According to the study of doping limits (r2SCAN, against HSE06's band edges), cubic AlN in F-43m has a p-type dopability limit above the valence band edge of 0.44 eV and an n-type dopability limit below the conduction-band minimum (CBM) of -1.59 eV. According to the study of doping limits (r2SCAN, against HSE06's band edges), pyrochlore Dy2Ge2O7 has a p-type dopability limit above the valence band edge of 1.30 eV and an n-type dopability limit below the conduction-band minimum (CBM) of 0.76 eV. According to the study of doping limits (r2SCAN, against HSE06's band edges), olivine-type Mg2GeSe4 has a p-type dopability limit above the valence band edge of 0.15 eV, an n-type dopability limit below the conduction-band minimum (CBM) of 0.32 eV and a min(n-type doping limit below CBM, p-type doping limit above VBM) of 0.15 eV. According to the study of doping limits (r2SCAN+rVV10, against HSE06's band edges), tetragonal InKGe4Se8S2 in I-4 has a p-type dopability limit above the valence band edge of 1.32 eV, an n-type dopability limit below the conduction-band minimum (CBM) of 1.08 eV and a min(n-type doping limit below CBM, p-type doping limit above VBM) of 1.08 eV. At the the study of doping limits (r2SCAN, against HSE06's band edges) level, Li2BaSnSe4 in I-42m shows a p-type dopability limit above the valence band edge of 0.02 eV, an n-type dopability limit below the conduction-band minimum (CBM) of 0.55 eV and a larger of the n-type and p-type doping limits of 0.55 eV. At the the study of doping limits (r2SCAN, against HSE06's band edges) level, triclinic Ga4Li2NaSbTe6 in P1 shows a p-type dopability limit above the valence band edge of 0.60 eV, an n-type dopability limit below the conduction-band minimum (CBM) of 0.46 eV and a min(n-type doping limit below CBM, p-type doping limit above VBM) of 0.46 eV. According to the study of doping limits (r2SCAN, against HSE06's band edges), tetragonal SnGe2Si7 in I-4m2 has a p-type dopability limit above the valence band edge of -1.46 eV. At the the study of doping limits (r2SCAN+rVV10, against HSE06's band edges) level, orthorhombic Al3GaSb4 in Pmn21 shows a p-type dopability limit above the valence band edge of -0.74 eV and an n-type dopability limit below the conduction-band minimum (CBM) of -0.08 eV. At the the study of doping limits (r2SCAN, against HSE06's band edges) level, Mg3Cd2S5 in I-4m2 shows a p-type dopability limit above the valence band edge of 0.24 eV and an n-type dopability limit below the conduction-band minimum (CBM) of -0.38 eV. According to the study of doping limits (r2SCAN+rVV10, against HSE06's band edges), PbO in I4/mmm has a p-type dopability limit above the valence band edge of 0.14 eV and an n-type dopability limit below the conduction-band minimum (CBM) of -0.11 eV. At the the study of doping limits (r2SCAN, against HSE06's band edges) level, rhombohedral Sc2C3N6 in R-3c shows a p-type dopability limit above the valence band edge of 1.84 eV and an n-type dopability limit below the conduction-band minimum (CBM) of 0.68 eV. At the the study of doping limits (r2SCAN, against HSE06's band edges) level, monoclinic Al8P2S9 in C2 shows a p-type dopability limit above the valence band edge of 0.99 eV and an n-type dopability limit below the conduction-band minimum (CBM) of 0.37 eV. At the the study of doping limits (r2SCAN, against HSE06's band edges) level, cubic TiOs2Ge in Fm-3m shows a p-type dopability limit above the valence band edge of -1.23 eV and an n-type dopability limit below the conduction-band minimum (CBM) of 0.65 eV. According to the study of doping limits (r2SCAN, against HSE06's band edges), 15R-SiC has a p-type dopability limit above the valence band edge of -0.66 eV and an n-type dopability limit below the conduction-band minimum (CBM) of -1.64 eV. At the the study of doping limits (r2SCAN, against HSE06's band edges) level, tetragonal ScCuCaSrO3S in P4/nmm shows a p-type dopability limit above the valence band edge of -0.23 eV and an n-type dopability limit below the conduction-band minimum (CBM) of 2.05 eV. According to the study of doping limits (r2SCAN, against HSE06's band edges), tetragonal ZnAgLiSiO4 in I-4 has a p-type dopability limit above the valence band edge of 0.57 eV, an n-type dopability limit below the conduction-band minimum (CBM) of 1.30 eV and a min(n-type doping limit below CBM, p-type doping limit above VBM) of 0.57 eV. According to the study of doping limits (r2SCAN+rVV10, against HSE06's band edges), monoclinic WSn3S5 in Pc has a p-type dopability limit above the valence band edge of -0.19 eV and an n-type dopability limit below the conduction-band minimum (CBM) of -0.03 eV. According to the study of doping limits (r2SCAN+rVV10, against HSE06's band edges), trigonal InAsS in P3m1 has a p-type dopability limit above the valence band edge of -0.93 eV. According to the study of doping limits (r2SCAN, against HSE06's band edges), orthorhombic Hf3Ba5C2O10 in Pmma has a p-type dopability limit above the valence band edge of 3.36 eV. At the the study of doping limits (r2SCAN+rVV10, against HSE06's band edges) level, Cd4Te2SeS in R3m shows a p-type dopability limit above the valence band edge of -0.45 eV and an n-type dopability limit below the conduction-band minimum (CBM) of -0.66 eV. According to the study of doping limits (r2SCAN, against HSE06's band edges), monoclinic SnCu2Cs2O4 in C2/c has a p-type dopability limit above the valence band edge of 0.70 eV and an n-type dopability limit below the conduction-band minimum (CBM) of 0.39 eV. At the the study of doping limits (r2SCAN, against HSE06's band edges) level, tetragonal Ga4CuLi3S8 in P-4 shows a p-type dopability limit above the valence band edge of 0.33 eV and an n-type dopability limit below the conduction-band minimum (CBM) of 1.10 eV. At the the study of doping limits (r2SCAN, against HSE06's band edges) level, trigonal Y4O5Se in P-3m1 shows a p-type dopability limit above the valence band edge of -0.34 eV and an n-type dopability limit below the conduction-band minimum (CBM) of -0.48 eV. According to the study of doping limits (r2SCAN, against HSE06's band edges), Sm2MgPdO6 in P21/c has a p-type dopability limit above the valence band edge of 1.05 eV.